Computed values

| Formula | Space group | Case | Theory | Remark | Result |
|---|---|---|---|---|---|
| Er2SbSe | R-3m, rhombohedral | - | PET-OMat-S (machine-learned potential) | - | K_0 66 GPa |
| Mg2AsH | R-3m, rhombohedral | - | WC | doubtful | reciprocal of the direction-averaged inverse hole effective mass 0.381 mₑ |
| BeGeP2 | I-42d | - | r²SCAN | - | c44 84.92 GPa; highest Gamma-point phonon wavenumber of the calculated cell 598.3 1/cm; Poisson's ratio from the Hill-averaged bulk and shear moduli 0.191; polycrystalline longitudinal sound velocity 7.370 km s⁻¹; aggregate shear-wave velocity V_S 4.554 km s⁻¹; elastic Debye temperature θ_D 576.4 K |
| W3Ta4Mo5 | Imm2, orthorhombic | - | PET-OMAD-S (machine-learned potential) | - | E_form -0.10 eV atom⁻¹ |
| HAlO2 | R3m | - | HSE | - | theoretical electronic band gap 7.84 eV |
| Al5Sb2As3 | Cm, monoclinic | - | PET-OMAD-S (machine-learned potential) | - | K_0 59 GPa |
| Sc3InO6 | R-3, rhombohedral | - | MACE-MPA-0 (machine-learned potential) | - | volume per atom 12.6 Å³/atom |
| chalcopyrite ZnSnN2 | I-42d | at 5 GPa | r2SCAN+D3(BJ)-ATM | - | theoretical minimum direct band gap 0.494 eV |
| CsCl-type RuAl | - | - | vdW-DF3-opt1 | - | electronic density of states near the Fermi level (within about 0.4 eV) 0.775 states/eV per atom |
| PH2F3 | Cmcm, orthorhombic | at 1.5 GPa | HSE06+D3 | without LO-TO splitting | highest Γ-point phonon frequency 2693 1/cm |
| Cu2ZnPbSe4 | I-4, tetragonal | - | HSE | - | E_form -0.43 eV atom⁻¹ |
| BiSbAlS4Br | Cm, monoclinic | biaxially strained by -0.8% in the (001) plane | rVV10 | - | volume per atom 24.0 Å³/atom |